DFT results

compound  symmetry  case  functional  excess energy per unit surface area vs. the bulk and free H2 molecules [J m⁻²]
zinc-blende SiGe (110) surface  F-43m  9.9 Å film, hydrogen-capped  DFT-PBE  0.249
4H-Ge (0001) surface  P6_3/mmc  13.3 Å film, hydrogen-capped  DFT-PBE  0.278
Si (110) surface  Ia-3  11.8 Å film, hydrogen-capped  DFT-PBE  0.097
2H-SiC (10-10) surface  -  13.4 Å film, hydrogen-capped  DFT-PBE  -0.059